Simulation summary

Within r2SCAN+rVV10 shifted to the HSE06 gap, KNa2NbBr8 in P-1 is found to have a refractive index at 589 nm at 43° to the c axis of 2.41, a principal refractive index at 589 nm (23° from b) of 2.28 and a refractive index at 589 nm at 47° to the c axis of 3.19.
Within r2SCAN+rVV10 shifted to the HSE06 gap, SmHIBr in R3m is found to have an index of refraction at 589 nm for light polarized perpendicular to the c-axis of 2.32 and a refractive index n_c at 589 nm of 2.24.
Li2PbBeO4 in I-4 was studied in r2SCAN shifted to the HSE06 gap, where its index of refraction at 589 nm for light polarized perpendicular to the c-axis equals 2.09 and its refractive index n_c at 589 nm equals 2.13.
Within r2SCAN shifted to the HSE06 gap, GeNb2O6 in Cc is found to have a refractive index at 589 nm at 30° to the c axis of 2.43, a refractive index at 589 nm for light polarized along b of 2.48 and a n (λ = 589 nm, E at 30° to a) of 2.64.
Within r2SCAN+U shifted to the HSE06 gap, HgNi2F6 in P-31m is found to have an index of refraction at 589 nm for light polarized perpendicular to the c-axis of 1.65 and a refractive index n_c at 589 nm of 1.64.
Mn3(P2O7)2 in P1 was studied in r2SCAN+U shifted to the HSE06 gap, where its principal refractive index at 589 nm (8° from b) equals 1.43, its n (λ = 589 nm, E at 49° to a) equals 1.70 and its refractive index at 589 nm at 39° to the c axis equals 2.14.
Within r2SCAN+rVV10 shifted to the HSE06 gap, ScNb6Cl18 in R-3 is found to have an index of refraction at 589 nm for light polarized perpendicular to the c-axis of 2.64 and a refractive index n_c at 589 nm of 2.65.
CoMnGaO4 in P4_122 was studied in r2SCAN+U shifted to the HSE06 gap, where its index of refraction at 589 nm for light polarized perpendicular to the c-axis equals 2.28 and its refractive index n_c at 589 nm equals 2.03.
Within r2SCAN shifted to the HSE06 gap, Na2YAcF8 in I-4m2 is found to have an index of refraction at 589 nm for light polarized perpendicular to the c-axis of 1.47 and a refractive index n_c at 589 nm of 1.48.
Ba2PaPuO6 in P2_1/c was studied in r2SCAN shifted to the HSE06 gap, where its refractive index at 589 nm at 19° to the c axis equals 2.06, its refractive index at 589 nm for light polarized along b equals 2.09 and its n (λ = 589 nm, E at 16° to a) equals 2.10.
BaEuF5 in C2/c was studied in r2SCAN shifted to the HSE06 gap, where its n (λ = 589 nm, E at 43° to a) equals 1.50, its refractive index at 589 nm at 46° to the c axis equals 1.51 and its refractive index at 589 nm for light polarized along b equals 1.52.
Ba2PbAs2O6 in R-3m was studied in r2SCAN shifted to the HSE06 gap, where its index of refraction at 589 nm for light polarized perpendicular to the c-axis equals 2.14 and its refractive index n_c at 589 nm equals 2.08.
Within r2SCAN shifted to the HSE06 gap, Pt2AuS4 in P2/m is found to have a n(589 nm) for E ⊥ bc of 4.72, a refractive index at 589 nm for light polarized along b of 4.50 and a refractive index n_c at 589 nm of 4.83.
CsLiPbCl4 in P2_1/m was studied in r2SCAN shifted to the HSE06 gap with spin–orbit coupling, where its refractive index at 589 nm for light polarized along b equals 1.87, its refractive index n for 589 nm light polarised nearly normal to the b–c plane equals 1.91 and its refractive index at 589 nm at 6° to the c axis equals 1.96.
Within r2SCAN shifted to the HSE06 gap, CuGaSeS in Cc is found to have a refractive index at 589 nm normal to the ab plane of 2.99, a refractive index at 589 nm for light polarized along b of 3.05 and a RI at 589 nm (along a) of 3.06.
Within r2SCAN+rVV10 shifted to the HSE06 gap, C3H6N10O2 in Pc is found to have a n (λ = 589 nm, E at 21° to a) of 1.49, a refractive index at 589 nm for light polarized along b of 1.99 and a refractive index at 589 nm at 17° to the c axis of 2.20.